DFT results

| Formula | Space group | System | Method | Remark | Result |
|---|---|---|---|---|---|
| Sn2S2SeTe | #6 | sheet, 1 layer | r2SCAN+D3(BJ) | doubtful | E_vac − E_VBM 5.8 eV |
| TiW3N4 (titanium tungsten nitride) | #44 | (100) surface, 5.7 Å film | HSE12s | - | DOS within ~0.2 eV of E_F 0.469 states/eV per atom |